Computed values

Q: What does r²SCAN give for tetragonal CoPt5 [P4/mmm]?
A: The softest optical mode frequency at q = 0 (negative if unstable) is 53.18 1/cm.

Q: What does HSE give for cubic SbRh3 [Pm-3m] (+2.4% biaxial strain in the (001) plane, other dimensions held)?
A: The softest optical mode frequency at q = 0 (negative if unstable) is 100.5 1/cm.

Task: estimate the PET-OMat-S (machine-learned potential) result for tetragonal NbMnGa [I4mm].
Answer: softest optical mode frequency at q = 0 (negative if unstable) 159.8 1/cm

As measured, unstrained Sc2Si2O7 (thortveitite, C2/m) has a refractive index of 1.793 (single crystal, at 589 nm, middle principal value).
Task: estimate the r²SCAN result for pyrochlore scandium disilicate [Fd-3m] (-3% biaxial strain in the (111) plane, other dimensions held).
Answer: softest optical mode frequency at q = 0 (negative if unstable) 75.55 1/cm, mean electronic dielectric constant ε∞ 4.070, orientationally averaged refractive index in the long-wavelength limit 2.017 and linear birefringence (e-ray index minus o-ray index) 0.004